Simulation summary

r2SCAN run on Ir2MnAl (space group #123) finished: magnetic moment = 1.08 μB per atom
PET-OMAD-S (machine-learned potential) run on ScAlN2 (space group #166), uniaxially strained by -2.4% along [11-20] finished: mean lattice thermal conductivity at 300 K = 26.28 W/(m K), lattice thermal conductivity across the c axis at 300 K = 27.13 W/(m K), lattice thermal conductivity along the c axis at 300 K = 24.58 W/(m K), mean lattice thermal conductivity at 300 K with a single isotope of each element = 26.29 W/(m K)
HISS run on HfTi2S2Se4 (space group #156), constrained to the HfSn2S2Se4 lattice finished: calculated band gap = 1.15 eV
PBEsol run on HfGe2SiO8 (space group #119) finished: elastic constant C13 = 143.9 GPa, elastic constant C33 = 448.7 GPa, elastic constant C44 = 52.20 GPa, Poisson's ratio (Hill average) = 0.332, longitudinal speed of sound in a polycrystal = 6.839 km/s, transverse speed of sound in a polycrystal = 3.429 km/s